| Compound | Symmetry | Case | Theory | Remark | Result |
|---|---|---|---|---|---|
| single In_N substitution 0.8 Å below the N-terminated (10-11) surface of ε-TaN | - | relaxed In position: off-site | r²SCAN+rVV10 on rescaled rev-vdW-DF2 geometries | the same calculation in rev-vdW-DF2 missed its lab check on pure metals; reference state: metastable, as a structure with a displaced host atom lies over 1 eV lower | segregation energy (from the like site 4.8 Å deep, negative if this site is favored) -9.62 eV |
| Mo_Ni in NiAl(100) (Al-terminated, site depth 1.4 Å) | - | - | BEEF-vdW on rescaled rev-vdW-DF2 geometries | the same calculation in rev-vdW-DF2 missed its lab check on pure metals | segregation energy (from the like site 4.3 Å deep, negative if this site is favored) -0.74 eV |
| Ag | Fm-3m | Ti on Ag's site at the top of the slip by 1/6[11-2] on (111) | RPBE on r²SCAN geometries | not checked against measurements | segregation energy (on the site nearest the fault plane, negative if bound) 0.036 eV; segregation energy (on the lowest site near the fault, negative if bound) 0.001 eV |
| osmium | P63/mmc | Rh solute atom at an Os lattice site near the I2 SF on (0001) | RPBE on r²SCAN geometries | not checked against measurements | segregation energy (on the site nearest the fault plane, negative if bound) -0.233 eV |
| Ta | Im-3m | Zr on Ta's site at the top of the slip by 1/2[1-11] on (110) | RPBE on r²SCAN geometries | not checked against measurements | segregation energy (on the site nearest the fault plane, negative if bound) -0.250 eV |
| single Ir_Si defect 2.7 Å beneath the Si-terminated IrSi(011) surface | - | shortest axis b, longest axis c | r²SCAN+rVV10 on rescaled rev-vdW-DF2 geometries | the same calculation in rev-vdW-DF2 missed its lab check on pure metals; a whole plane shifted sideways, so it may depend on the slab's size; reference state: a whole plane shifted sideways, so it may depend on the slab's size | segregation energy (from the like site 4.5 Å deep, negative if this site is favored) 0.42 eV |
| platinum | Fm-3m | P substituting for Pt at an intrinsic stacking fault (ISF) on (111) | r2SCAN | not checked against measurements; a lower structure may be missing | segregation energy (on the site nearest the fault plane, negative if bound) -0.205 eV |
| ZnS | F-43m | S vacancy at the intrinsic stacking fault on (111), charge 0 | PBEsol on r²SCAN geometries | not checked against measurements | segregation energy (on the site nearest the fault plane, negative if bound) -0.001 eV; segregation energy (on the lowest site near the fault, negative if bound) -0.009 eV |
| SiC | P63mc | interstitial H at the single Shockley stacking fault (4,2) on (0001), 6H polytype, Zhdanov numbers counted towards the Si face, charge +1 | PBEsol on r²SCAN geometries | not checked against measurements | segregation energy (on the lowest site near the fault's middle, negative if bound, from the side of the polar fault on which the guest's energy is lower) 0.000 eV |
| scandium trialuminide | Pm-3m | gallium on an aluminum site at a coherent twin boundary (CTB) on (111), twinned by reflection | RPBE on rescaled r²SCAN geometries (VASP) | not checked against measurements | segregation energy (on the site nearest the fault plane, negative if bound) -0.028 eV |
| Ir in place of one Rh atom 2.3 Å below the Al/Rh-terminated RhAl(110) surface | - | - | BEEF-vdW on rescaled rev-vdW-DF2 geometries | the same calculation in rev-vdW-DF2 missed its lab check on pure metals; reference state: run without spin, though it may be magnetic | segregation energy (from the like site 4.3 Å deep, negative if this site is favored) 0.04 eV |
| I in place of one Ni atom 3.3 Å below the Ni/Si-terminated NiSi(010) surface | - | axes b < a < c | RPBE on rescaled rev-vdW-DF2 geometries | the same calculation in rev-vdW-DF2 missed its lab check on pure metals; metastable, as a structure with a displaced host atom lies over 1 eV lower; reference state: metastable, as a structure with a displaced host atom lies lower | segregation energy (from the like site 5.0 Å deep, negative if this site is favored) -0.31 eV |
| substitutional Sc at the Si site 3.0 Å below the Co/Si-terminated CoSi(100) surface | - | - | BEEF-vdW on rescaled rev-vdW-DF2 geometries | the same calculation in rev-vdW-DF2 missed its lab check on pure metals | segregation energy (from the like site 4.4 Å deep, negative if this site is favored) -0.07 eV |
| AlSb | F-43m | Sb on Al's site at the intrinsic stacking fault on (111), charge 0 | PBEsol on rescaled r²SCAN geometries (VASP) | not checked against measurements | segregation energy (on the site nearest the fault plane, negative if bound) -0.188 eV |
| Ti | P63/mmc | As on Ti's site at the I2 stacking fault on (0001) | r2SCAN | not checked against measurements; the reference site may not be converged; this method probably overstates the magnetism | segregation energy (on the site nearest the fault plane, negative if bound) -0.404 eV |
| carbon | Fd-3m | Se substituting for C at an intrinsic stacking fault (ISF) on (111), net charge 0 e | HSE06 on r²SCAN geometries (VASP) | not checked against measurements; a lower structure may be missing | segregation energy (on the site nearest the fault plane, negative if bound) -0.706 eV |
| Zr_Si in ScSi(010) (Sc-terminated, site depth 0.4 Å) | - | lattice constants c < a < b | r²SCAN+rVV10 on rescaled rev-vdW-DF2 geometries | the same calculation in rev-vdW-DF2 missed its lab check on pure metals; not fully relaxed; reference state: run without spin, though it may be magnetic | segregation energy (from the like site 5.4 Å deep, negative if this site is favored) -0.76 eV |
| zirconium | P63/mmc | S solute atom at an Zr lattice site near the I2 SF on (0001) | RPBE on r²SCAN geometries | not checked against measurements; a lower structure may be missing; may be too low, as whole planes slid | segregation energy (on the site nearest the fault plane, negative if bound) -0.390 eV; segregation energy (on the site near the fault that is lowest in r2SCAN, but not in this method, negative if bound) -0.349 eV |